Calculated properties

Formula; Case; Theory; Remark; Result
dissociation of adsorbed BH2OH into adsorbed BHOH and H on Ru(0001); -; optB88-vdW//rev-vdW-DF2; the same calculation in rev-vdW-DF2 missed its lab check; "activation barrier from the adsorbed reactant 0.05 eV; energy of the transition state relative to the gas-phase reactant -1.87 eV"
C2H6(ads) → C2H5(ads) + H(ads) on Ni-terminated δ-Ni2Si(100) (axes b < a < c); -; rev-vdW-DF2; this method missed its lab check; "activation barrier from the adsorbed reactant 0.79 eV; energy of the transition state relative to the gas-phase reactant 0.41 eV"
dissociation of adsorbed BHCl2 into adsorbed BHCl and Cl on Mo(110); -; r2SCAN+rVV10//rev-vdW-DF2; the same calculation in rev-vdW-DF2 missed its lab check; "activation barrier from the adsorbed reactant 0.03 eV; energy of the transition state relative to the gas-phase reactant -2.61 eV"
reaction Al(N(CH3)2)(C2H5)* → Al(N(CH3)2)* + C2H5* on Al-terminated γ-TiAl(110); -; optB88-vdW//rev-vdW-DF2; the same calculation in rev-vdW-DF2 missed its lab check; activation barrier from the adsorbed reactant 0.85 eV
dissociation of adsorbed CH3C(CH)O into adsorbed CH3C(C)O and H on Rh(111); -; rev-vdW-DF2; this method missed its lab check; activation barrier from the adsorbed reactant 0.57 eV
CH2(a) → CH(a) + H(a) on the Si-terminated (111) face of NiSi2; -; RPBE//rev-vdW-DF2; -; activation barrier from the adsorbed reactant 1.54 eV
Ir(CH2CHCH2)(a) → Ir(a) + CH2CHCH2(a) on the (111) face of iridium; -; optB88-vdW//rev-vdW-DF2; the same calculation in rev-vdW-DF2 missed its lab check; activation barrier from the adsorbed reactant 1.11 eV
Al(C2H5)3* → Al(C2H5)2* + C2H5* on the Al/Sc-terminated Al3Sc(111) surface with 16.4 preadsorbed Al atoms/nm²; 1.16 nm² cell; r2SCAN+rVV10//rev-vdW-DF2; "the same calculation in rev-vdW-DF2 missed its lab check on clean surfaces' barriers; the surface itself rearranges; an adsorbed state may be short-lived"; activation barrier from the adsorbed reactant 0.16 eV
reaction Co(tmeda)Cl* → Co(tmeda)* + Cl* on Al/Co-terminated CoAl(110); tmeda: tetramethylethylenediamine; rev-vdW-DF2; "this method missed its lab check; the program warned about an electronic state"; activation barrier from the adsorbed reactant 0.04 eV
SiI2N(CH3)2(a) → SiIN(CH3)2(a) + I(a) on the Si-terminated (10-12) face of NbSi2; -; rev-vdW-DF2; this method missed its lab check; activation barrier from the adsorbed reactant 0.24 eV
CH3NH2(a) → CH2NH2(a) + H(a) on the Al-terminated (110) face of Al3Ta; -; rev-vdW-DF2; this method missed its lab check; "activation barrier from the adsorbed reactant 1.61 eV; energy of the transition state relative to the gas-phase reactant 0.52 eV"
the reaction Al(C2H5)2F* → Al(C2H5)2* + F* on Al/Ni-terminated NiAl(110); -; rev-vdW-DF2; "this method missed its lab check; the top lies below the separated reactants or products"; "activation barrier from the adsorbed reactant 0.50 eV; energy of the transition state relative to the gas-phase reactant -0.98 eV"